DFT results

compound; system; theory; remark; height gained by the departing fragment at t = 146.69 fs [Å]; height gained by the departing fragment at t = 186.24 fs [Å]; height gained by the departing fragment at t = 226.66 fs [Å]; height gained by the departing fragment at t = 275.3 fs [Å]; height gained by the departing fragment at t = 327.47 fs [Å]
m-HfO2(-111) (bare, then O exchanged for 2 F, 0.8/nm²); recoil ejection of HfF from the surface, outward-normal kick to the whole HfF group incl. shared ligands, 5 Hf-O, 1 Hf-F and 1 F-Hf bonds to the surface, Hf 1.23 Å below the highest atom, 1.31 nm² cell, 0 K, one trajectory, 19.28 eV recoil, departing fragment = kicked atoms plus ligands that stayed on them, minus any that broke away; r2SCAN molecular dynamics; may be off, as the trajectory didn't conserve energy well; 3.51; 4.03; 4.51; 5.01; 5.50